Calculations on W self-diffusion along the Σ3 (111)[1-10] symmetric tilt grain boundary in bcc W with r2SCAN meta-GGA (remark: this method missed its lab check) yield an Em^vac along [1-10] for W of 0.61 eV, an Em^vac along [11-2] for W of 0.61 eV, an Em of the W self-interstitial along [1-10] of 1.64 eV and an Em of the W self-interstitial along [11-2] of 1.64 eV.